According to rev-vdW-DF2 on r²SCAN+rVV10 geometries, the reaction Si-H + CH3OH → Si-OCH3 + H2 of one molecule with one Si-H bond in amorphous hydrogenated silicon carbide (a-SiC:H) containing 42 at.% hydrogen (Si40C44H60 model) (at one 1.48 Å bond picked as typical, with the attacked Si bonded to 1 H and 3 C, and the leaving H to 1 Si) (remark: not checked against measurements; the glass is a bond-switching model) has a reactant complex energy with respect to the isolated molecule and the empty glass of 0.08 eV.